[r²SCAN ΔSCF on r²SCAN+rVV10 geometries] bare Rh(111), surface Rh atom (bonded to H and 9 Rh, and to Cl of the adsorbate; 0.1 Å above the adsorbate-free surface's top heavy atom) beside the adsorbed product of the step SiH2Cl* → SiH2* + Cl* (earlier: SiH2Cl2 dissociates at its bond to Cl), coverage 1.01 per nm² (remark: its lab check passed, but had no case like this; the product may have lower forms): Rh 3d5/2 BE (vs. E_F, one-point calibration to experiment) = 306.87 eV, ΔBE(Rh 3d5/2) vs. the substrate peak = -0.35 eV, initial-state Rh 3d5/2 chemical shift referenced to the substrate signal = -0.39 eV, ΔBE_final(Rh 3d5/2) vs. substrate peak = 0.04 eV